Compound	System	Theory	Remark	Result
amorphous SiO2	reaction Si-O + HCl → Si-Cl + H-O of one molecule with one Si-O bond, at one 1.61 Å bond picked as typical, with the attacked Si bonded to 4 O, and the leaving O to 2 Si at an angle of 158° to the bond	r2SCAN+rVV10	this method missed its lab check on reaction energies; a learned potential made the glass	ΔG_rxn (25 °C, each gas at 1 bar) 1.61 eV; ΔG_rxn (400 °C, each gas at 1 bar) 2.19 eV; ΔG_rxn (900 °C, each gas at 1 bar) 2.92 eV
amorphous InGaZnO4	O atom (bonded to 2 In, 1 Ga and 1 Zn; 3.21 Å from the defect) at an O vacancy (charge 0; the missing O was bonded to 1 Ga and 3 Zn; nearest metals Zn at 1.7 Å, Zn at 1.8 Å, Ga at 1.8 Å, Zn at 2.6 Å and In at 3.4 Å)	r2SCAN	such values missed their lab check; a learned potential made the glass	NQCC C_Q for ¹⁷O -2.90 MHz; asymmetry ηQ of the quadrupole coupling tensor 0.53
CH2F2 adsorbate on Rh(111)	-	RPBE//rev-vdW-DF2	the same calculation in rev-vdW-DF2 missed its lab check	binding energy to the surface (negative if bound) 0.13 eV; E_f [HF(g)/CH4(g)/H2(g) reference] 2.04 eV
near-interface Si dangling bond with three Si back-bonds at Si2N2O/Si(001)	depth in Si = 1.0 Å, relative to interface 2	HSE06	one site in one model; this method failed its lab check	0/-1 trap level above the silicon valence band edge 0.93 eV; depth of the (0/-1) transition level below the Si conduction band edge 0.20 eV; E(0/-1) − EV, with EV of amorphous Si2N2O 2.71 eV; depth of the (0/-1) defect level below the conduction band edge of amorphous Si2N2O 2.30 eV
bare Mo(110) vs. amorphous Si3N4, NH2 and NH densities 4.3 and 4.3 nm⁻²	initial uptake of MoO2Cl2 after the inhibitor phenol (100 Pa; a layer with a one-molecule gap in each cell wherever it stays), precursor pressure at the surface 10 Pa	transition-state theory on optB88-vdW//r2SCAN+rVV10 (no better than guessing on published processes)	r2SCAN+rVV10 missed its lab check on sticking probabilities; first steps on ideal surfaces, not a film's selectivity; one patch of a glass that a learned potential made; the slab has a lower form; this approach missed its lab check on selectivity; uptake on Mo(110) may be too high	log10 of the Mo(110)/Si3N4 uptake rate ratio at 250 °C 0.7
second transition state in the aqueous cleavage of the Si-O bond of Si(OSi(OH)3)2(OH)-OSi(OH)3 (a cluster model of SiO2) by HF with H3O⁺	3 further explicit waters, etchant at 1 mol/L, its parts already together, associative path; at this point: Si-O breaks and H transfer	B3LYP-D4/C-PCM	-	Si-O bond distance (bond to the leaving group) 1.869 Å; imaginary frequency (absolute value) 272 1/cm
the gas-phase dissociative ionization e⁻ + Rh(acac)(C2H4)2 → Rh(C2H4)2 + acac⁺ (rearranged) + 2 e⁻	acac: acetylacetonato	ωB97M-V//ωB97X-D3(BJ)	not checked against measurements	thermochemical onset at 0 K 11.91 eV
the aqueous equilibrium [Sr(H2O)9]²⁺ + C2H4NO2⁻ ⇌ [Sr(C2H4NO2)(H2O)7]⁺ + 2 H2O	ligand, in any protonation state: glycinate	r2SCAN-D4/SMD//B3LYP-D4 with 12 explicit outer waters	the same calculation in ωB97M-V/SMD missed its lab check; the method's mean absolute error on like measurements is 1.9 log units	log10 of the stability constant at 25 °C -3.2
Zr-doped o-HfO2 (Pca2₁) at 50% of the cation sites, with the dopants layered in successive adjacent cation planes perpendicular to a	polarization flipped uniformly in a stress-free Hf16Zr16O64 cell, polar layers and nonpolar spacers trading roles	r2SCAN+rVV10	not checked against measurements	reaction energy of polarization switching, E_final − E_initial, without dopant rearrangement 0.0 meV per formula unit; Ps along c (ΔP/2) 53.9 μC/cm2
Ru(0001) with one hcp-bound O atom per four top-layer Ru atoms (2×2 periodicity)	N atom (bonded to 2 H and N; donating an H bond to O) of intact adsorbed N2H4, coverage 0.99 × 10¹⁴ cm⁻²	r2SCAN+rVV10	-	r(N-H) 1.02 Å; d(N–N) 1.45 Å; H···O distance of the donated hydrogen bond 2.14 Å; z coordinate relative to the highest non-hydrogen atom of the slab without adsorbate 1.9 Å
MoO2Cl2 adsorbed on Mo(110) with a precoverage of 7.1 CH3 nm⁻²	periodic surface cell of 1.12 square nanometres	optB88-vdW//rev-vdW-DF2	the same calculation in rev-vdW-DF2 missed its lab check on clean surfaces; it may split as it lands	adsorption energy difference from the bare surface (positive if weaker) 2.17 eV
the second intermediate in the aqueous cleavage of the Si-N bond of Si(OSiH3)(NH2)2-NHSiH3 (a cluster model of silicon oxynitride) by HF2⁻	3 further explicit waters, etchant at 1 mol/L, associative path; at this point: adduct	ωB97M-V/SMD//B3LYP-D4	-	Wiberg bond order (WBO) of the silicon–nitrogen bond to the leaving group 0.45; IAO charge on the central Si atom 1.82 e; IAO charge on the leaving N -0.98 e; Wiberg bond index of the newly formed Si–F bond 0.49
one H2 molecule on free-standing graphene with a six-atom hole (one ring)	dissociated and chemisorbed	r2SCAN+rVV10	one such state, which may not be the lowest	center-of-mass height h_COM measured from the sheet midplane 0.00 Å; centre-of-mass distance from the centre of the defect measured parallel to the sheet 1.53 Å; Bader charge of the molecule's atoms together 0.15 e; nearest H–C distance (H in the molecule, C in the sheet) 1.08 Å; H-H distance between the molecule's formerly bonded atoms 1.886 Å; maximum atomic displacement Δr_max within the membrane 0.05 Å
isolated neutral Al–Cr diatomic system	lowest-lying state found, central collision (b = 0), energy in the centre-of-mass frame	scalar-relativistic r2SCAN	not checked against measurements	turning-point distance for a collision energy of 1 eV 1.892 Å; turning-point distance for a collision energy of 3 eV 1.723 Å; turning-point distance for a collision energy of 10 eV 1.436 Å; turning-point distance for a collision energy of 30 eV 1.168 Å; turning-point distance for a collision energy of 100 eV 0.908 Å; turning-point distance for a collision energy of 300 eV 0.656 Å
Cl on O's site in amorphous In-Zn oxide (In:Zn = 1:5)	at an O site originally bonded to Zn at 1.96 Å, Zn at 1.98 Å, Zn at 2.00 Å, In at 2.23 Å	DD-PBE0	a learned potential made the glass; not checked against measurements; one site in one model	energy of the oxygen vacancy filling reaction with half a molecule of Cl2 (defect charge 0 unfilled and +1 filled, Fermi level at the conduction band minimum, negative if favoured) -1.81 eV; energy of the oxygen vacancy filling reaction with half a molecule of Cl2 (defect charge +2 unfilled and +1 filled, Fermi level at the conduction band minimum, negative if favoured) -2.63 eV
AuCu3-type Pd3La	-	r2SCAN + Boltzmann transport with electron-phonon scattering	this method missed its lab check on Hall coefficients for a constant mean free path	ordinary Hall coefficient for ωcτ ≪ 1 at 295 K (RH < 0 for electrons) 1.69 ×10⁻¹⁰ m³/C; μ_Hall (T = 295 K, e-ph scattering only) 22 cm²/(V s)